Calculated properties

Ga2O3 (amorphous), Ga atom (neighbours O at 1.90, 1.92, 1.95, 1.99 and 2.01 Å; nearest metal Ga at 2.83 Å; 4.2 Å from the defect) at interstitial H (charge 0; as H on metal; nearest metals Ga at 1.8 Å, Ga at 2.2 Å, Ga at 2.6 Å, Ga at 2.8 Å and Ga at 3.4 Å); HSE06 on r2SCAN geometries (remark: a learned potential made the glass; this method's Ga and In couplings were 30 to 70% too small in two measured radicals; the isotropic part lacks core polarization; this form is never the stable one in HSE06); isotropic component of the ⁶⁹Ga hyperfine coupling tensor: 8.3 MHz; ⁶⁹Ga hyperfine tensor eigenvalue closest to zero: 7.2 MHz; intermediate-magnitude principal component of the gallium-69 hyperfine interaction: 7.2 MHz; largest-magnitude principal value of the ⁶⁹Ga hyperfine tensor: 10.4 MHz
low-density a-InGaZnO4 (ρ = 5.53 g/cm³), Ga atom (neighbours O at 1.84, 1.86, 1.90 and 1.92 Å; nearest metal In at 3.04 Å; 5.0 Å from the defect) at an O vacancy (charge +1; the missing O was bonded to 1 In, 1 Ga and 1 Zn; nearest metals In at 2.3 Å, Zn at 2.3 Å, Ga at 2.6 Å, Zn at 3.2 Å and Zn at 3.4 Å); LAK on r2SCAN geometries (remark: not checked against measurements; a learned potential made the glass; it may ionize in a larger cell; the isotropic part lacks core polarization); isotropic component of the ⁶⁹Ga hyperfine coupling tensor: 67.0 MHz; ⁶⁹Ga hyperfine tensor eigenvalue closest to zero: 65.0 MHz; intermediate-magnitude principal component of the gallium-69 hyperfine interaction: 65.4 MHz; largest-magnitude principal value of the ⁶⁹Ga hyperfine tensor: 70.6 MHz